DFT results

- ordered Ta₀.₇₅Nb₀.₂₅ in Fm3̄m, titanium-for-tantalum substitution (next to 4 Nb and 4 Ta), 1/24 substitution: optB88-vdW density of states within about 0.4 eV of the Fermi level 1.372 states/eV per atom
- AgCuIn₄ in I422, (100)-oriented surface, d_slab = 6.8 Å: PET-MAD-S 1.6 (machine-learned potential) surface energy 0.57 J/m2
- WC-type niobium nitride in P6̄m2: rev-vdW-DF2 density of states within about 0.2 eV of the Fermi level 0.123 states/eV per atom
- cobalt (Co), slab cut parallel to the (0001) plane, thickness ≈ 10 Å, Ir substituted for the outermost Co: PBEsol density of states within about 0.2 eV of the Fermi level 1.100 states/eV per atom, spin polarisation near the Fermi level -31.91 %, largest spin moment on one atom 1.793 μB
- AgRh3 in Pm-3m: PET-OMat-S (machine-learned potential) bulk modulus 192 GPa
- WP in P-6m2, neutral P-on-W antisite, 36-atom cell, P-rich: PBEsol formation energy 2.21 eV
- indium(I) chloride (InCl) in Cmcm, (100)-oriented surface, d_slab = 4.3 Å: PBEsol electron affinity 3.21 eV
- HfSSe in P3m1, bromine-for-selenium substitution, 1/9 substitution: r2SCAN+D3(BJ) theoretical widest gap near the Fermi level 1.156 eV, theoretical gap between filled and empty levels 0.000 eV